formula & symmetry & method & result \\
\hline
Zn2TiON2 & Cmc21 & r2SCAN meta-GGA & per-atom electron population of the occupied Zn(3d) states 9.9; occupied Zn 3d band centre relative to the VBM -5.58 eV; per-atom electron population of the occupied Ti(3d) states 2.2; occupied Ti 3d band centre relative to the VBM -3.14 eV; per-atom electron population of the occupied O(2p) states 5.1; occupied O 2p band centre relative to the VBM -4.35 eV \\
Ba₂Pd₃CuSn₄ & P4̄m2 & r2SCAN meta-GGA & per-atom electron population of the occupied Ba(5p) states 6.0; DOS-weighted average of E − EF over occupied Ba 5p states -13.42 eV; per-atom electron population of the occupied Pd(4d) states 9.4; DOS-weighted average of E − EF over occupied Pd 4d states -3.12 eV; per-atom electron population of the occupied Cu(3d) states 9.8; DOS-weighted average of E − EF over occupied Cu 3d states -2.94 eV \\